Crystal	Symmetry	Method	Median optical transition energy [eV]
Mg2AsP7	P1	evGW0@r²SCAN	5.358
CuNO3	R-3c, rhombohedral	MS1	1.309